| crystal | symmetry | theory | remark | enthalpy of formation [eV atom⁻¹] | observed |
|---|---|---|---|---|---|
| monoclinic La₃Al₁₅Hf₅O₃₇ | Cc | HSE | - | -3.19 | - |
| hexagonal Al₄SnC₂Se | P-6m2 | PET-OMat-S (machine-learned potential) | - | -0.08 | - |
| Cd2BeS2Se | Imm2 | GGA-PBEsol | - | -0.70 | - |
| monoclinic HfVO₄ | C2/m | mBEEF | doubtful: it includes the strain energy of another functional's geometry | -3.21 | - |
| monoclinic Sr₂Hg₂As₃ | C2/m | AM05 | doubtful: it includes the strain energy of another functional's geometry | -0.77 | - |
| trigonal Zr₂SnS₂Se₄ | P3m1 | r²SCAN+rVV10 | - | -1.26 | - |
| rhombohedral TaNb₅P₆ | R3 | r²SCAN | - | -0.26 | - |
| Ga2InAs2Sb | P3m1 | PET-OMAD-S (machine-learned potential) | - | -0.16 | - |
| tetragonal KAg₂PS₄ | I-42m | PET-OMat-S (machine-learned potential) | - | -0.49 | - |
| orthorhombic SrAg₂Hg₆ | Immm | SOGGA | doubtful: it includes the strain energy of another functional's geometry | -0.12 | - |
| PdAu4 | Immm | r²SCAN+rVV10 | - | -0.07 | - |
| tetragonal NaIn₃As₂Se₂ | P-4m2 | SG4 | - | -0.42 | - |
| tetragonal CuTlS₂ | P-4m2 | BEEF-vdW | - | -0.24 | CuTlS2 (phase not stated): formation enthalpy = -93.6 kJ/mol (298 K, EMF) |
| A15 V₃Pd | Pm-3n | optB86b-vdW | doubtful: it includes the strain energy of another functional's geometry | -0.14 | - |
| Au2CO3 | P21/m | r²SCAN+D3(BJ) | doubtful: it includes the strain energy of another functional's geometry | -0.51 | - |
| tetragonal V₄WIn₃ | P4/mmm | MACE-MPA-0 (machine-learned potential) | - | 0.18 | - |
| tetragonal Fe₃Ni₂ | P4/mmm | HSE | doubtful: it relaxed to a cell whose proportions differ from the given one's by over 8% | -0.17 | - |
| rhombohedral BePb₃S₄ | R-3m | r²SCAN | - | -0.50 | - |
| triclinic C₁₁H₂₄Cl₆Al₂Te₂ | P-1 | r²SCAN+D3(BJ) | - | -0.46 | - |
| FeCo3Ag | Cmcm | HSE | doubtful: it includes the strain energy of another functional's geometry | 0.17 | - |
| rhombohedral Nb₆Pt₇ | R-3m | PET-OMat-S (machine-learned potential) | - | -0.47 | - |
| Li5BiO5 | C2/m | MACE-MPA-0 (machine-learned potential) | - | -1.75 | - |
| rhombohedral B₅P₂BiSb₂ | R3m | PET-OMat-S (machine-learned potential) | - | 0.34 | - |
| Sr2ZrPbO6 | Pmma | HSE | - | -2.55 | - |
| rhombohedral V₂CAs₂ | R-3m | N12 | doubtful: it includes the strain energy of another functional's geometry | -0.47 | - |
| Sr2OsRhO6 | R-3 | mBEEF | doubtful: it includes the strain energy of another functional's geometry | -1.92 | - |
| trigonal Ge₄Sn₂SeTe₅ | P3m1 | HSE | doubtful: it includes the strain energy of another functional's geometry | -0.13 | - |
| TiWCo5NiAl4 | Pmmm | r²SCAN | doubtful: it includes the strain energy of another functional's geometry | -0.36 | - |
| Fe3Co4Ga2 | P-3m1 | GGA-PBEsol | - | -0.19 | - |
| orthorhombic In₃AlN₂As₂ | Pmm2 | r²SCAN | - | -0.19 | - |
| monoclinic Ta₂PdNiSi₄ | Pm | PET-OMat-S (machine-learned potential) | - | -0.34 | - |
| Sc5BiSe4 | Immm | r²SCAN | - | -1.59 | - |